Computed values

r²SCAN gives a P-for-N substitution (P_N) in tetragonal LaIr₂B₂N (I4/mmm) (substituted fraction x = 1/5) a density of states within about 0.4 eV of the Fermi level of 0.146 states/eV per atom.
GGA-PBEsol gives tetragonal TiCrN (P4/nmm) a lowest optical phonon at the zone centre (negative if imaginary) of 191.7 cm⁻¹.